Computed values

| formula | case | theory | remark | result |
|---|---|---|---|---|
| a-InZnO (In:Zn = 2:1) | In atom (bonded to 6 O; 3.15 Å from the defect) at an O vacancy (charge +2; the missing O was bonded to 2 In and 2 Zn; nearest metals Zn at 2.1 Å, In at 2.4 Å, Zn at 2.5 Å, In at 2.7 Å and In at 3.2 Å) | HSE06 on r2SCAN geometries | such values missed their lab check, which had only other elements; a learned potential made the glass | ¹¹⁵In NMR quadrupolar coupling parameter C_Q -220 MHz |
| amorphous In-Ga-Zn oxide (In:Ga:Zn = 4:1:1) | In atom (bonded to 4 O; to 5 O without the defect; 2.64 Å from the defect) at an O vacancy (charge +2; the missing O was bonded to 4 In; nearest metals In at 2.2 Å, In at 2.5 Å, In at 2.5 Å, In at 2.6 Å and In at 3.1 Å) | r²SCAN | such values missed their lab check, which had only other elements; a learned potential made the glass | ¹¹⁵In NMR quadrupolar coupling parameter C_Q -278 MHz; quadrupolar asymmetry parameter ηQ 0.56 |